## Ir(111) with adsorbed cyclo-C(CH3)CH2CH2CH2CH
optB88-vdW//rev-vdW-DF2 results
remark: the same calculation in rev-vdW-DF2 missed its lab check on binding energies
ΔG_ads (harmonic approximation, 200 °C, 10 Pa): -0.02 eV
ΔG_ads (harmonic approximation, 300 °C, 10 Pa): 0.27 eV
ΔG_ads (harmonic approximation, 400 °C, 10 Pa): 0.56 eV

## SiBr2 adsorbed on Si-terminated C54-TiSi2(111)
RPBE//rev-vdW-DF2 results
remark: the same calculation in rev-vdW-DF2 missed its lab check on binding energies; some starts fell apart, so it may be short-lived
ΔG_ads (harmonic approximation, 200 °C, 10 Pa): 0.06 eV
ΔG_ads (harmonic approximation, 300 °C, 10 Pa): 0.33 eV
ΔG_ads (harmonic approximation, 400 °C, 10 Pa): 0.59 eV